Q: What does r²SCAN give for CsCl-type CsI (at 8 GPa)?
A: The mean electron mass is 0.40 electron masses.
In experiments on CsI (CsCl type, Pm-3m) at ambient pressure, the electron mass is 0.42 m_e (band mass, not polaron mass).

Task: estimate the GGA-PBE result for ZnSiN2 in R3m.
Answer: bulk modulus 168 GPa